DFT results

| crystal | symmetry | case | theory | remark | result |
|---|---|---|---|---|---|
| CrCo2Zn2 | I4/mmm | neutral Cr vacancy, 25-atom cell | BEEF-vdW | - | average DOS within approximately ±0.4 eV of the Fermi level 0.853 states/eV per atom |
| Ca2TiRh4As3 | P-4m2, No. 115 | - | DFT-LDA | - | average DOS within approximately ±0.4 eV of the Fermi level 0.614 states/eV per atom |
| MgZr2Ir3 | P4/mmm, No. 123 | substitutional Pt on the Ir site (next to 6 Ir, 4 Mg and 4 Zr), on 1 of 12 sublattice sites | HSE06 hybrid DFT | - | average DOS within approximately ±0.4 eV of the Fermi level 0.382 states/eV per atom |
| Zr2Ta2AlC3 | P3m1 | - | DFT (PBEsol) | - | average DOS within approximately ±0.4 eV of the Fermi level 0.335 states/eV per atom |
| Sc4AsS2 | Cmcm, No. 63 | - | DFT (PBEsol) | - | average DOS within approximately ±0.4 eV of the Fermi level 0.585 states/eV per atom |
| CaPd2Ga3 | P6/mmm, No. 191 | substitutional Ta on the Ca site, on 1 of 6 sublattice sites | HISS | - | average DOS within approximately ±0.4 eV of the Fermi level 0.292 states/eV per atom |
| Mo4Cr3 | Cmmm, No. 65 | substitutional Pb on the Mo site (14-fold site), on 1 of 16 sublattice sites | vdW-DF-cx | - | average DOS within approximately ±0.4 eV of the Fermi level 0.972 states/eV per atom |
| TaZn7 | Fm-3m, No. 225 | - | r2SCAN meta-GGA | - | average DOS within approximately ±0.4 eV of the Fermi level 0.295 states/eV per atom |
| Y3NpH8 | Pm-3m, No. 221 | - | DFT-LDA | not the ground state | average DOS within approximately ±0.4 eV of the Fermi level 0.631 states/eV per atom; spin polarization near EF 59.90 %; isotropic shear modulus μ (Hill approximation) 50.13 GPa; VRH Young's modulus 127.3 GPa; highest spin moment of any atom 2.917 μ_B; E_mix (ref. NpH2 and YH2, both Fm-3m) 6.880 meV/atom |
| BaIrNiSi2 | I-4m2, No. 119 | substitutional Pt on the Ni site, on 1 of 5 sublattice sites | DFT-LDA | - | average DOS within approximately ±0.4 eV of the Fermi level 0.552 states/eV per atom |
| Sc4Pd2HgIn | C2/m, No. 12 | - | r2SCAN meta-GGA | - | average DOS within approximately ±0.4 eV of the Fermi level 0.719 states/eV per atom |
| PdAg2 | Pnma | - | WC | - | average DOS within approximately ±0.4 eV of the Fermi level 0.370 states/eV per atom |
| CaMgZn2Al | I-4m2, No. 119 | neutral Al vacancy, 25-site supercell | HSE06 hybrid DFT | - | average DOS within approximately ±0.4 eV of the Fermi level 0.416 states/eV per atom |
| SrIr2In2 | P4/nmm, No. 129 | neutral Ir vacancy (4-fold site), 30-site supercell | HSE06 hybrid DFT | - | average DOS within approximately ±0.4 eV of the Fermi level 0.362 states/eV per atom |
| Ni2CuAl3 | P21/m, No. 11 | neutral O at an interstitial site, 24-site supercell | AM05 | - | average DOS within approximately ±0.4 eV of the Fermi level 0.295 states/eV per atom |
| Ba3Sr2Al5Sn | P-6m2, No. 187 | substitutional Si on the Al site (4-fold site), on 1 of 20 sublattice sites | HSE03 | - | average DOS within approximately ±0.4 eV of the Fermi level 0.335 states/eV per atom |